Computed values

Formula & Functional & Remark & Result \\
\hline
single Cu atom adsorbed on Ru(0001) at a biaxial strain of −1.5% & transition-state theory on RPBE with r2SCAN+rVV10's prefactor & not checked against measurements & hopping rate per path in the easiest direction at 25 °C 5.1e+10 s⁻¹ \\
N monomer on the bare TiN(111) surface with Ti termination & transition-state theory on r2SCAN+rVV10 with rev-vdW-DF2's prefactor & this method missed its lab check on barriers; the program warned about an electronic state; the slab's magnetism may be an artefact & hopping rate per path in the easiest direction at 25 °C 0.075 s⁻¹; hopping rate per path in the easiest direction at 100 °C 51 s⁻¹; hopping rate per path in the easiest direction at 250 °C 87000 s⁻¹; hopping rate per path in the easiest direction at 400 °C 5.4e+06 s⁻¹ \\
single Ru atom adsorbed on Rh(111) at a biaxial strain of −1.5% & transition-state theory on r2SCAN+rVV10 with PBEsol's prefactor & not checked against measurements; the slab's magnetism may be an artefact; only a scale, as the barrier is under 3 kT & hopping rate per path in the easiest direction at 400 °C 2.2e+11 s⁻¹ \\
a single Mo adatom on monolayer MoS2 under 1.5% of biaxial tension & transition-state theory on rev-vdW-DF2 with r2SCAN+rVV10's prefactor & the same calculation in r2SCAN+rVV10 missed its lab check on barriers; the adatom is metastable, as it's lower once it enters or rearranges the surface; assumes that the spin changes freely along the path & hopping rate per path in the easiest direction at 25 °C 35 s⁻¹; hopping rate per path in the easiest direction at 100 °C 7700 s⁻¹; hopping rate per path in the easiest direction at 250 °C 3.6e+06 s⁻¹; hopping rate per path in the easiest direction at 400 °C 1.1e+08 s⁻¹ \\
single Ru adatom on Zn(1 ML, pseudomorphic)/Cu(111) & transition-state theory on RPBE with r2SCAN+rVV10's prefactor & not checked against measurements; the adatom is metastable, as it's lower once it enters or rearranges the surface; functionals disagree on its spin; the added element's arrangement is assumed & hopping rate per path in the easiest direction at 25 °C 300000 s⁻¹; hopping rate per path in the easiest direction at 100 °C 7.7e+06 s⁻¹; hopping rate per path in the easiest direction at 250 °C 3.2e+08 s⁻¹; hopping rate per path in the easiest direction at 400 °C 2.5e+09 s⁻¹ \\
isolated iridium adatom on the (110) surface of molybdenum subjected to 3% tensile biaxial strain & transition-state theory on RPBE with r2SCAN+rVV10's prefactor & not checked against measurements & hopping rate per path in the easiest direction at 25 °C 2.3 s⁻¹; hopping rate per path in the easiest direction at 100 °C 520 s⁻¹; hopping rate per path in the easiest direction at 250 °C 240000 s⁻¹; hopping rate per path in the easiest direction at 400 °C 7.4e+06 s⁻¹ \\
isolated molybdenum adatom on the (110) surface of tungsten subjected to 1.5% tensile biaxial strain & transition-state theory on r2SCAN+rVV10 & not checked against measurements & hopping rate per path in the easiest direction at 25 °C 0.016 s⁻¹; hopping rate per path in the easiest direction at 100 °C 11 s⁻¹; hopping rate per path in the easiest direction at 250 °C 18000 s⁻¹; hopping rate per path in the easiest direction at 400 °C 1.1e+06 s⁻¹ \\
a single Mo adatom on Ag(111) & transition-state theory on r2SCAN+rVV10 & this method missed its lab check on barriers; only a scale, as the barrier is under 3 kT & hopping rate per path in the easiest direction at 25 °C 3e+11 s⁻¹; hopping rate per path in the easiest direction at 100 °C 3.9e+11 s⁻¹; hopping rate per path in the easiest direction at 250 °C 5.3e+11 s⁻¹; hopping rate per path in the easiest direction at 400 °C 6.3e+11 s⁻¹ \\